formula	functional	remark	ε(0)
Si₁₈.₆B₇.₈La₆.₃Sr₄.₅O₆₂.₈ glass	DFT-r2SCAN	a learned potential made the glass	8.61
amorphous Hf59La32Sr9 oxynitride with 30% N	DFT-r2SCAN	a learned potential made the glass	21.6
Si:H glass (43 at.% H, 1.873 g/cc)	DFT-r2SCAN	a learned potential made the glass	9.38
Si₂₅.₆Al₆.₆Y₆.₆O₄₁.₆N₁₉.₆ glass	DFT-r2SCAN	a learned potential made the glass	8.10
amorphous Zn72Hf28 oxide	DFT-r2SCAN	a learned potential made the glass	16.2
La₂₇.₆Sr₁₅.₅O₅₆.₉ glass	DFT-r2SCAN	a learned potential made the glass	19.8
(Hf₀.₇₈Si₀.₁₇Zr₀.₀₅)O₂ glass	DFT-r2SCAN	a learned potential made the glass	16.2
Si₂₁.₄Ca₇.₁Zr₇.₁O₆₄.₃ glass	DFT-r2SCAN	a learned potential made the glass	8.64
Al₁₉.₈Zr₁₆.₈O₆₃.₄ glass	DFT-r2SCAN	a learned potential made the glass	16.7
(B₀.₆₅Al₀.₃₅)₂O₃ glass	DFT-r2SCAN	a learned potential made the glass	4.61
Si₃₈O₃₄.₁N₂₇.₉ glass	DFT-r2SCAN	a learned potential made the glass	5.60
amorphous Si52B48 oxynitride with 52% N	DFT-r2SCAN	a learned potential made the glass	5.25
Ta₁₇.₈Y₈.₆Zr₅.₄O₆₈.₂ glass	DFT-r2SCAN	a learned potential made the glass	19.9
Hf₂₉.₄La₄.₈O₆₅.₉ glass	DFT-r2SCAN	a learned potential made the glass	18.5
Ta₁₅.₆Hf₆.₉Ti₅.₆Y₃.₁O₆₈.₈ glass	DFT-r2SCAN	a learned potential made the glass	20.1
Zr₂₅.₂Hf₉.₃O₅₈.₃N₇.₂ glass	DFT-r2SCAN	a learned potential made the glass	23.5
La₁₅.₇Ge₈Nb₇Ti₄.₂O₆₅.₂ glass	DFT-r2SCAN	a learned potential made the glass	21.5
Hf₅.₅W₂.₉Te₂₃.₉O₆₇.₆ glass	DFT-r2SCAN	a learned potential made the glass	20.3
Hf₂₁.₇Ba₁₀.₃Ge₄.₈O₆₃.₂ glass	DFT-r2SCAN	a learned potential made the glass	14.9
Hf₂₈.₂Sc₆.₂O₆₅.₆ glass	DFT-r2SCAN	a learned potential made the glass	19.2
Si₂₁.₄La₇.₅B₆.₈O₆₄.₃ glass	DFT-r2SCAN	a learned potential made the glass	7.29
Si₃Se₄S₃ glass	DFT-r2SCAN	a learned potential made the glass	5.59
Zn₂₅.₅Sn₁₃.₆W₂.₁O₅₈.₈ glass	DFT-r2SCAN	a learned potential made the glass	14.9
Si₂₀.₈Al₁₀.₈La₄.₃O₆₄.₂ glass	DFT-r2SCAN	a learned potential made the glass	6.51
(Ti₀.₇₃Ge₀.₂₁Hf₀.₀₆)O₂ glass	DFT-r2SCAN	a learned potential made the glass	21.4
Al₁₇.₈Hf₁₁La₉.₁O₆₂.₂ glass	DFT-r2SCAN	a learned potential made the glass	16.3
Hf₂₅.₇Zn₁₁.₅O₆₂.₈ glass	DFT-r2SCAN	a learned potential made the glass	18.2
amorphous Hf27Ta27Zr24Si22 oxide	DFT-r2SCAN	a learned potential made the glass	15.6
Ti₁₄.₄Nb₁₃.₅Ta₂.₈O₆₉.₄ glass	DFT-r2SCAN	a learned potential made the glass	28.3
amorphous Si56Ca44 oxynitride with 18% N	DFT-r2SCAN	a learned potential made the glass	9.54
Si₂₄.₅Sr₉.₄P₂.₂O₆₃.₉ glass	DFT-r2SCAN	a learned potential made the glass	6.47
La₁₇.₅Si₁₄.₁Hf₅.₆O₅₇.₂N₅.₇ glass	DFT-r2SCAN	a learned potential made the glass	15.2